crystal & symmetry & functional & density of states within about 0.4 eV of the Fermi energy [states/eV per atom] \\
\hline
Sr2Zn5Sn3 & Cmm2 & r2SCAN & 0.256 \\